Compound & Space group & System & Theory & WF [eV] \\
\hline
Mo1 Nb1 W2 & No. 216 & (110) facet, 9.0 Å film & WC & 4.4 \\